First-principles data

Q: What does a mean-field microkinetic model on optB88-vdW//rev-vdW-DF2 (worse than guessing on published processes) give for thermal ALD of RuSi on Ru/Si-terminated CsCl-type RuSi(110) from Ru(Me-amd)2(CO)2, then SiH4, then H2 (doses: 10 Pa for 2 s then 100 Pa for 10 s then 100 Pa for 10 s, with 5 s purges, Me-amd: N,N'-dimethylacetamidinate) (remark: this model missed its lab check; growth from the precursor alone may be false; the model has no sink for the precursor's carbon, so any that stays limits growth; saturation is unsure, as dense layers rebuild the surface; no growth of RuSi, with solid Si3N4 favoured; that may be false, as this functional puts deposition too far uphill; not yet steady)?
A: The net Ru atom uptake per ALD cycle at 100 °C is 0.00 atoms/nm² and the net Si atom uptake per ALD cycle at 100 °C is 0.00 atoms/nm².

Task: estimate the a mean-field microkinetic model on r²SCAN+rVV10//rev-vdW-DF2 (worse than guessing on published processes) result for thermal ALD of Ru on Ru(0001) from Ru(EtCp)(dmpd), then O2, then CH3OH (doses: 10 Pa for 2 s then 100 Pa for 10 s then 100 Pa for 10 s, with 5 s purges, dmpd: 2,4-dimethylpentadienyl) (remark: this model missed its lab check; the model has no sink for the precursor's carbon, so any that stays limits growth; no growth of Ru, with solid C favoured; that may be false, as this functional puts deposition too far uphill).
Answer: net Ru atom uptake per ALD cycle at 100 °C 0.00 atoms/nm²